HSE06 predicts that NiSeO4 in Cmcm has a free path beyond which half of the heat is carried at 300 K by the Boltzmann equation in HSE06 of 27.4 nm and a share of the heat-carrying phonons' scattering that is by four-phonon collisions at 300 K by the Boltzmann equation in HSE06 of 6.0 %. HSE06 predicts that Cu3Sr2O5 in Cmmm has a free path beyond which half of the heat is carried at 300 K by the Boltzmann equation in HSE06 of 14.9 nm and a share of the heat-carrying phonons' scattering that is by four-phonon collisions at 300 K by the Boltzmann equation in HSE06 of 7.1 %. HSE06 predicts that Cr3InMg2S8 in R-3m has a free path beyond which half of the heat is carried at 300 K by the Boltzmann equation in HSE06 of 137.9 nm and a share of the heat-carrying phonons' scattering that is by four-phonon collisions at 300 K by the Boltzmann equation in HSE06 of 4.7 %. HSE06 predicts that MoY3O6 in R-3 has a free path beyond which half of the heat is carried at 300 K by the Boltzmann equation in HSE06 of 108.4 nm and a share of the heat-carrying phonons' scattering that is by four-phonon collisions at 300 K by the Boltzmann equation in HSE06 of 2.0 %. HSE06 predicts that Cr2BaO4 in Pmmn has a free path beyond which half of the heat is carried at 300 K by the Boltzmann equation in HSE06 of 24.8 nm and a share of the heat-carrying phonons' scattering that is by four-phonon collisions at 300 K by the Boltzmann equation in HSE06 of 3.3 %. HSE06 gives HgCu2GeTe3S in Cm a free path beyond which half of the heat is carried at 300 K by the Boltzmann equation in HSE06 of 56.4 nm and a share of the heat-carrying phonons' scattering that is by four-phonon collisions at 300 K by the Boltzmann equation in HSE06 of 22.3 %. HSE06 predicts that BiGa2P in I-42d has a free path beyond which half of the heat is carried at 300 K by the Boltzmann equation in HSE06 of 230.6 nm and a share of the heat-carrying phonons' scattering that is by four-phonon collisions at 300 K by the Boltzmann equation in HSE06 of 11.9 %. HSE06 gives NbCoLaCaO6 in Pc a free path beyond which half of the heat is carried at 300 K by the Boltzmann equation in HSE06 of 31.0 nm and a share of the heat-carrying phonons' scattering that is by four-phonon collisions at 300 K by the Boltzmann equation in HSE06 of 6.8 %.